Computed values

Within Meep, on r2SCAN, MnP-type ruthenium arsenide is found to have a wire-grid PER at 193 nm of 24.1 dB and a wire-grid transmission for the passed polarisation at 193 nm of 35 %.

Within HSE06, Cs3ErS3 in C2/m (remark: 4f levels left out) is found to have a theoretical min. direct gap of 3.45 eV and a bandgap calculated with spin–orbit coupling (SOC) of 3.45 eV.